Calculated properties

r2SCAN gives F substituting for O (site 4 of 4) in Ba2Nb5O9 (P4/mmm) (1 in 18) a unit cell dimension a of 4.194 Å, a lattice constant c of 12.23 Å, an average of the 3 shortest interatomic distances from the doping site of 2.231 Å and a volume change per atom of 0.624 %.
r2SCAN gives parahibbingite (H₃Fe₂O₃Cl) a unit cell dimension a of 6.935 Å and a lattice constant c of 14.40 Å.
r2SCAN+D3(BJ) gives Br(S) (site 6 of 8) in ReMoS₄ (Pm) (sublattice concentration 1/16) a unit cell dimension a of 6.471 Å, a b of 3.110 Å, a lattice constant c of 11.31 Å, an average of the 3 shortest interatomic distances from the doping site of 2.617 Å and a volume change per atom of 1.466 %.
r2SCAN predicts that Se(Te) in Y₄As₃Te (P6₃/mmc) (sublattice concentration 1/6) has a unit cell dimension a of 4.157 Å, a lattice constant c of 27.45 Å, an average of the 6 shortest interatomic distances from the doping site of 3.077 Å and a volume change per atom of -0.703 %.